DFT results

According to HSE06, interstitial Mo in monoclinic HfO2 (P21/c) (net spin 2 μB at charge +2 and 1 μB at charge +1, in a metastable form at charge +1) (remark: such values missed their lab check) has a reorganization energy in charge state +2, from the optimized geometry of charge state +1 of 0.90 eV, a Huang–Rhys factor on the q = +2 potential energy surface, starting from the q = +1 structure of 23, an effective phonon frequency ħΩ for charge state +2 in the +2/+1 configuration coordinate diagram of 32 meV, a reorganization energy in charge state +1, from the optimized geometry of charge state +2 of 0.88 eV, a Huang–Rhys factor on the q = +1 potential energy surface, starting from the q = +2 structure of 22 and an effective phonon frequency ħΩ for charge state +1 in the +2/+1 configuration coordinate diagram of 31 meV.
At the rev-vdW-DF2 level, surface-bound SiF3CH3 on silicon-terminated TaSi2(10-12) (remark: this method missed its lab check) shows an adsorbate binding energy (negative = attractive) of -0.31 eV and a formation energy referenced to gas-phase CH4, SiH4, HF and H2 of -4.18 eV.
According to RPBE on rescaled r2SCAN geometries, Cu (copper) (Fm-3m, #225) (remark: not checked against measurements) has a bulk ballistic G/A along [10-1] (T = 300 K) of 1.12 ×10¹⁵ S/m².
According to HSE06 on r2SCAN geometries, an O atom (bonded to 2 In and 2 Zn; 3.65 Å from the defect) at an O vacancy holding one H (charge +1; as H on metal; the missing O was bonded to 1 In and 3 Zn; nearest metals Zn at 1.9 Å, Zn at 1.9 Å, Zn at 2.3 Å, In at 2.4 Å and Ga at 3.6 Å) in amorphous InGaZnO4 (cooled at 270 K/ps) (remark: such values missed their lab check; a learned potential made the glass) has a nuclear quadrupole coupling constant C_Q of ¹⁷O of 1.82 MHz.
At the r2SCAN+rVV10 level, a free-standing (0001) film of 8 cation layers cut from layered hexagonal (P63/mmc) GaN (indexed on a 3.3 × 3.3 × 4.7 Å cell, bare) (remark: not checked against measurements) shows a cation sublattice layer spacing L1–L2 (L1 at the surface, both faces averaged) of 2.252 angstrom, a cation sublattice layer spacing L2–L3 (L1 at the surface, both faces averaged) of 2.369 angstrom, a cation sublattice layer spacing L3–L4 (L1 at the surface, both faces averaged) of 2.339 angstrom and a cation sublattice layer spacing L4–L5 (L1 at the surface, both faces averaged) of 2.351 angstrom.
At the transition-state theory on rev-vdW-DF2//r2SCAN+rVV10 level, the reaction Ru(chd)(CO)2* + H2 → Ru(chd)(CO)(H2)* + CO (with the co-reactant's H-H bond parted) on amorphous SiO2 with 4.1 OH per nm², carrying the product of Ru(chd)(CO)3 → Ru(chd)(CO)2* + CO (1.45 nm² cell, gas at 10 Pa) (remark: not checked against measurements; a higher saddle may lie on the way; one patch of a glass that a learned potential made; the precursor's own reaction is doubtful; the slab has a lower form) shows a log k (base 10, k in s⁻¹) for the surface reaction from the adsorbed state at 250 °C of -3.1.
According to r²SCAN, Cl at the symmetric [1-100] tilt grain boundary with (11-21) boundary plane in hcp Ru (substituting on the most compressed Ru site, one solute atom per 0.84 nm²) (remark: this method missed its lab check) has an E_seg relative to a substitutional site in bulk Ru (negative if bound) of -0.22 eV.
According to RPBE ΔSCF on r2SCAN+rVV10 geometries, an F atom (in C4F5; bonded to C; F-C 1.40 Å) of reacted hexafluorobutadiene (split into C4F5 (on Ni and Si) and F (on Si)) on bare (010) surface of NiSi (space group Pnma, b < a and b < c) (coverage 0.89 per nm²) (remark: its lab check passed, but had no case like this; the thin slab distorts; the surface is metastable, as it has a lower form; other products may be lower) has a F 1s core-level binding energy relative to EF (calibrated against one experimental peak) of 684.99 eV.
According to ωB97M-V//ωB97X-D3(BJ), gaseous Ni(OH)(Me-amd) (name: (N,N'-dimethylacetamidinato)(hydroxo)nickel) (remark: the singlet is spin-contaminated, so the true gap may differ much) has an electronic energy difference (singlet minus triplet) of 0.40 eV.
At the harmonic transition-state theory on rev-vdW-DF2 level, *CHCHC(O)CCHC → *CCHC(O)CCHC + *H over Mo(110) (remark: this method missed its lab check on barriers) shows a log10(kf/s⁻¹) at 200 °C of 5.1, a log10(kf/s⁻¹) at 300 °C of 6.5, a log10(kf/s⁻¹) at 400 °C of 7.6 and a 300 °C reverse rate constant per site at unit coverages, log10(k/s⁻¹) of 4.2.
According to r2SCAN+rVV10, a shorted capacitor of tetragonal (P4mm) PbTiO3 (001) between V(001) electrodes (17 cation planes thick, ending in PbO, bcc V strained to fit the film, abrupt single-domain model) (remark: not checked against measurements) has a minimum principal strain of the electrode matched to the film (tensile positive) of -7.9 % and a max. principal electrode strain for lattice matching to the film (tensile > 0) of -7.9 %.
According to r2SCAN with half a core hole, an O atom (of a hydroxyl; neighbours In at 2.19 Å (which has 5 O), In at 2.48 Å (6 O), In at 2.56 Å (6 O); H at 0.969 Å; 0.97 Å from the defect) at interstitial H (charge +1; as a hydroxyl; nearest metals Zn at 2.3 Å, Zn at 2.5 Å, In at 2.6 Å, Zn at 2.9 Å and In at 2.9 Å) in a-InZnO (In:Zn = 1:1) (1 eV broadening, energy scale calibrated to ZnO's measured peak) (remark: not checked against measurements; a learned potential made the glass) has an O K-edge XANES peak height (absolute cross section, peak 1 of 3) of 1.30 Mb, a σ_peak (O K-edge, 2nd of 3 peaks) of 1.02 Mb and a σ_peak (O K-edge XAS, peak 3 of 3) of 0.56 Mb.
At the RPBE//rev-vdW-DF2 level, the reaction Rh(CH3C(O)CHC(CH2)O)(acac)* → Rh(acac)* + CH3C(O)CHC(CH2)O* on Si-terminated MnP-type RhSi(011) (axes b < a < c) (acac: acetylacetonate) (remark: this method puts whole depositions too far uphill) shows a reaction energy relative to isolated adsorbed species, without coadsorbate interactions of -1.05 eV.
At the ωB97M-V/SMD//B3LYP-D4 level, the aqueous oxidation of the Si-Si bond of Si(SiH3)F2-SiH3 (a cluster model of silicon) by peracetic acid with HF (3 further explicit waters, etchant at 1 mol/L, its parts already together, multistep oxidation) (remark: this method missed its lab check) shows a largest free energy barrier at 25 °C measured from the reactants or any preceding minimum of 58.0 kJ/mol and a log10(k_Eyring/s⁻¹) per bond at 25 °C with 1 mol/L pre-associated etchant of 2.6.
According to HSE06 on r2SCAN geometries, an In atom (bonded to 6 O; 2.85 Å from the defect) at interstitial H (charge -1; as a hydroxyl; nearest metals Ga at 2.5 Å, In at 2.5 Å, Ga at 2.5 Å, Ga at 2.8 Å and In at 2.9 Å) in a-InGaO (In:Ga = 1:5) (remark: such values missed their lab check, which had only other elements; a learned potential made the glass; metals trap two of the electrons, and in HSE06 such forms are almost never as stable as charge +1) has a nuclear quadrupole interaction constant C_Q(¹¹⁵In) of -217 MHz.
At the r²SCAN level, Al on Si's site at the threading edge (a-type) dislocation in SiC (P63mc) (4H polytype, Burgers vector 1/3⟨11-20⟩, line along [0001], glide plane (1-100), lowest core structure found, one defect per 10.1 Å of line) shows a dNN(Al), bulk, q = -1 of 1.98 angstrom and a Löwdin atomic charge on Al in the bulk (q = -1) of 0.83 e.
At the optB88-vdW//rev-vdW-DF2 level, the elementary step CHC(CF3)O* + * → CF3CO* + CH* on Ir(211) (remark: not checked against measurements) shows a reaction energy relative to isolated adsorbed species, without coadsorbate interactions of -0.47 eV.
At the r²SCAN level, cleavage through a sheet of interstitial H in the (111) plane of C (carbon) (Fd-3m, #227) (18.24 H per nm² or 1 per primitive cell of the plane, neutral cell, cut between atomic planes 1.54 Å apart) (remark: not checked against measurements; the guests by themselves already part the crystal) shows a change in rigid work of separation per H atom relative to the pure crystal of -3.85 eV.
At the r²SCAN level, an O atom (bonded to 3 In and 1 Ga; 3.28 Å from the defect) at an O vacancy holding one H (charge +1; as H on metal; the missing O was bonded to 1 In, 1 Ga and 2 Zn; nearest metals Zn at 2.0 Å, Zn at 2.0 Å, Ga at 2.2 Å, In at 2.9 Å and Zn at 3.1 Å) in amorphous In-Ga-Zn oxide (In:Ga:Zn = 2:1:2) (remark: not checked against measurements; a learned potential made the glass; includes a lasting rearrangement of the glass; without the cell's charged background, about 0.2 eV higher per unit of positive charge; with the core hole its sign may differ) shows an O 1s BE shift (initial state only) vs. mean O BE of the defect-free film of 0.10 eV and an O 1s binding energy shift in the initial-state approximation, relative to the same atom without the defect of 0.24 eV.
At the HSE06 on r2SCAN geometries level, an O atom (bonded to 2 In and 1 Ga at 1.82 to 2.10 Å) in amorphous In-Ga-Zn-O (In:Ga:Zn = 2:3:1) (defect-free, quenched sample 1) (remark: such values missed their lab check; a learned potential made the glass) shows a nuclear quadrupole coupling constant C_Q of ¹⁷O of 5.67 MHz.
According to a collision-limit estimate on ωB97M(2)//PBE0-D3(BJ), the gas-phase reaction Sc(mmp)3 → Sc(mmp)2 + mmp (mmp: 1-methoxy-2-methyl-2-propoxo) (remark: not checked against measurements) has a log10 of an upper bound on the high-pressure rate constant in s⁻¹ at 200 °C of -39.6, a log10 of an upper bound on the high-pressure rate constant in s⁻¹ at 300 °C of -28.9 and a log10 of an upper bound on the high-pressure rate constant in s⁻¹ at 400 °C of -21.4.
At the PBE0-D3(BJ) level, gaseous SiBr shows a total dipole moment of 0.73 D, a HOMO energy level of -5.25 eV, a computed HOMO–LUMO gap of 2.11 eV, an E_ZPE of 2.5 kJ/mol, a standard entropy S° at 298 K of 247 J/(mol K) and a calculated harmonic wavenumber of the strongest IR absorption band of 420 cm-1.
At the PBE0-D3(BJ)//ωB97X-D3(BJ) level, electron-impact ion-pair formation from gas-phase SnOF giving SnO⁺ and F⁻ (remark: not checked against measurements) shows a 0 K thermochemical threshold energy of 9.28 eV.
According to PBEsol, the band of the Si-Si stretch of SiH2 bonded to C and Si (mixed with the motion of the slab's own bonds; one mode per cell) at the reacting site after the step SiH3CH3(g) → SiH2CH3* + H* (at the two atoms of one dimer (bare Si and bare Si)) on clean Si(001)-(2×1) surface (2.4 nm² cell) (remark: the product may have lower forms) has a harmonic frequency of 451 cm-1.
According to r2SCAN+rVV10//rev-vdW-DF2, the reaction CH3CH* → CH3* + CH* on Ru/Si-terminated CsCl-type RuSi(110) (remark: not checked against measurements) has a reaction energy relative to isolated adsorbed species, without coadsorbate interactions of 0.39 eV.
At the HSE06 level, HfO2 in the polar orthorhombic Pca2_1 structure with La replacing 12.5% and Ce replacing 6.25% of the cations, charge-balanced by vacancies on 3.12% of the O sites (stress-free, one quasi-random Hf26La4Ce2O62 cell) (remark: not checked against measurements; the polar phase is strongly distorted) shows a computed energy band gap (counting any defect levels) of 3.55 eV.
According to ωB97M-V/SMD//B3LYP-D4, the aqueous cleavage of the In-N bond of In(OH)2(H2O)-NHIn(OH)2(H2O) (a cluster model of InN) by HF (3 further explicit waters, etchant at 1 mol/L, a path on which the metal first binds the new group) (remark: this method missed its lab check; the change with temperature is unreliable; the metal has fewer neighbors than in many solids, so may react far more easily than its film; the metal may hold too few waters; ωB97M-V's barriers on metals are below measured ones; forms with a further bridge, which can be much lower, were left out) has a largest free energy barrier at 80 °C measured from the reactants or any preceding minimum of 78.9 kJ/mol and a log10 of the per-bond transition state theory rate in s⁻¹ at 80 °C in 1 M etchant of 1.2.
At the rev-vdW-DF2 level, a single W-for-Ta substitution in the uppermost atomic plane of Ta(110) shows a vertical offset of W above the highest atoms of the clean substrate of -0.10 angstrom, a deviation of the tungsten atom from the regular lattice position of 0.10 angstrom, a distance from the tungsten atom to its nearest tantalum neighbor of 2.69 angstrom, a Bader charge of the tungsten atom of -0.71 e and a Δr_max (host atoms) of 0.06 angstrom.
According to HSE06, P21/c Hf0.5Zr0.5O2 co-doped with 3.12% La and 3.12% Gd on the cation sublattice, charge-compensated by vacancies on 1.56% of O sites (stress-free, one quasi-random Hf15Zr15LaGdO63 cell) (remark: not checked against measurements) has a short lattice constant of the pseudocubic cell of 5.164 angstrom, a median of the three pseudocubic lattice parameters of 5.214 angstrom and a max(apc, bpc, cpc) of 5.337 angstrom.
At the ωB97M-V//ωB97X-D3(BJ) level, the gas-phase dissociation Fe(CO)4(SMe2)⁺ → Fe(CO)4 + Me2S⁺ (remark: not checked against measurements; the double hybrid and the other functionals disagree; a ground state's spin is unsure) shows a fragmentation energy at 0 K of 3.17 eV.
At the RPBE level, the Pt adatom on Al/Pt-terminated fluorite PtAl2(110) (ideal cut) (remark: not checked against measurements; this ideal face wouldn't be stable in equilibrium) shows an E_form^eff (T = 300 °C, vs. bulk crystal at exact stoichiometry) of 0.11 eV.
At the rev-vdW-DF2 level, Cu_Si in the topmost plane of tetragonal MoSi2(112) (Si termination) (remark: this method missed its lab check on pure metals; metastable, as the impurity lies lower away from the site) shows a substitution energy E_sub (Cu on the Si site, elemental solid reference states) of 0.73 eV and a segregation energy E_seg with respect to the same type of site at a depth of 4.4 Å (negative if this site is favoured) of -0.96 eV.